cubic Fe-Au compound Fe3Au (Pm-3m) was studied in WC, where its DOS within ~0.2 eV of E_F equals 0.949 states/eV per atom, its average Fermi velocity equals 3.663 10⁵ m/s, its spin polarisation in the vicinity of the Fermi level equals -69.09 % and its maximum atom-resolved spin moment equals 2.616 μ_B.

fluorite-type CuAl2 (Fm-3m) was studied in DFT (PBEsol), where its DOS within ~0.2 eV of E_F equals 0.276 states/eV per atom and its average Fermi velocity equals 11.48 10⁵ m/s.

Within DFT (PBE), rhombohedral ScVC2 (scandium vanadium carbide) (R-3m) (+1.5% biaxial strain in the (0001) plane) is found to have a DOS within ~0.2 eV of E_F of 0.226 states/eV per atom, an average Fermi velocity of 3.904 10⁵ m/s, an elastic strain energy of 5.733 meV/atom and an average in-plane normal stress (+ tensile, − compressive) of 6.320 GPa.

Cr6GaAl (Pm-3) was studied in DFT (PBEsol), where its DOS within ~0.2 eV of E_F equals 0.659 states/eV per atom.

VWO5 (I4mm) was studied in r2SCAN meta-GGA, where its DOS within ~0.2 eV of E_F equals 0.322 states/eV per atom.

Within DFT (PBEsol), hexagonal GePd6Si2 (P-6) (at 6 GPa) is found to have a DOS within ~0.2 eV of E_F of 0.224 states/eV per atom.

hexagonal WC (tungsten carbide) (P63mc) (+2% biaxial strain in the (0001) plane) was studied in AM05, where its DOS within ~0.2 eV of E_F equals 0.485 states/eV per atom.

TiSnO (P3m1) was studied in WC, where its DOS within ~0.2 eV of E_F equals 0.471 states/eV per atom and its average Fermi velocity equals 4.015 10⁵ m/s.

Within rev-vdW-DF2, PtReSe4 (P3m1) (at 1.5 GPa) is found to have a DOS within ~0.2 eV of E_F of 0.561 states/eV per atom, a spin polarisation in the vicinity of the Fermi level of 76.39 % and a maximum atom-resolved spin moment of 0.842 μ_B.

Within DFT-LDA, trigonal ZrTaTe4 (zirconium tantalum telluride) (P-3m1) (+1.5% uniaxial strain along [11-20], other dimensions held) is found to have a DOS within ~0.2 eV of E_F of 0.550 states/eV per atom, an elastic strain energy of 1.675 meV/atom and a σ (uniaxial, tension positive) of 1.503 GPa.

Within SCAN, simple cubic Bi (Pm-3m) is found to have a DOS within ~0.2 eV of E_F of 0.523 states/eV per atom.

Within rSCAN, orthorhombic CoHSe2 (Cmcm) is found to have a DOS within ~0.2 eV of E_F of 0.292 states/eV per atom.